Mn<sub>4</sub>As<sub>3</sub> (C2/m, monoclinic)
functional: HISS
remark: not the ground state
calculated band gap: 0.0 eV

Ca2CdH6 (I4/mmm)
functional: WC
remark: without LO-TO splitting
highest phonon wavenumber at q = 0 (without LO–TO splitting): 1377 cm-1

Pd<sub>5</sub>PbGe (P4/mmm, tetragonal)
functional: MACE-MPA-0 (machine-learned potential)
remark: without LO-TO splitting
highest phonon wavenumber at q = 0 (without LO–TO splitting): 217 cm-1

CdRuNi2C (P4/mmm)
functional: MACE-MPA-0 (machine-learned potential)
softest optical mode frequency at q = 0 (negative if unstable): 77.49 cm-1

EuPd<sub>2</sub>Si<sub>2</sub> (P4/nmm, tetragonal)
functional: HSEsol
density of electronic states g(E) within roughly 0.2 eV on either side of the Fermi level: 0.398 states/eV per atom
spin polarization P close to the Fermi level: 7.05 %
maximum local spin moment: 6.902 Bohr magnetons

TiNiCo<sub>2</sub> (P4/mmm, tetragonal), under 2.5 GPa
functional: DFT (LDA)
calculated band gap: 0.0 eV

Cr2CoGe (P4/mmm)
functional: HSE03
density of electronic states g(E) within roughly 0.2 eV on either side of the Fermi level: 0.644 states/eV per atom
average Fermi velocity: 3.138 10⁵ m/s

Sn<sub>5</sub>SSe<sub>3</sub>Te (I4mm, tetragonal)
functional: DFT-r2SCAN
crystallographic density D<sub>x</sub>: 5.796 g/cm^3
avg. NN distance r<sub>NN</sub>: 2.816 Å
lattice parameter a: 4.290 Å
unit-cell parameter c: 30.83 Å
⟨d<sub>NN</sub>⟩ (Sn site, 6-fold coordination): 3.060 Å

Ir<sub>2</sub>Ni (P-3m1, trigonal), +1.5% biaxial strain in (11-20), no Poisson relaxation
functional: HSE12s
calculated band gap: 0.0 eV

Bi3SbS2Te4 (R3m), -3.6% biaxial strain in the (0001) plane
functional: rev-vdW-DF2
strain energy: 19.80 meV atom⁻¹
half-trace of the in-plane stress tensor (compression negative): -2.937 GPa

alpha-quartz SiO2 (P3221), +4.5% shear strain between [0001] and [11-20]
functional: DFT-HSE06
m<sub>e</sub>*: 0.51 m_0
experiment: SiO2 (amorphous): electron mass = 0.5 m_e (film, tunnelling effective mass, thermally grown thin oxide, Fowler-Nordheim tunnelling)

K<sub>2</sub>HfHF<sub>5</sub> (Amm2, orthorhombic), under 4 GPa
functional: DFT-HSE06
d<sub>max</sub> from F to its first coordination shell: 2.547 Å
volume strain ε<sub>V</sub>: -6.084 %

Heusler TiCo2Al (Fm-3m)
functional: TM
volume per atom: 12 Å^3/atom

Li2UO4 (I4/mmm)
functional: TASK
hole effective mass (harmonic mean over directions): 3.425 m_0

BiNS<sub>2</sub>F<sub>6</sub> (Cmmm, orthorhombic)
functional: PBE0
calculated band gap: 3.7 eV

D019 Fe3Ga (P63/mmc), spins parallel
functional: DFT-r2SCAN
total magnetic moment per atom: 1.8 μB/atom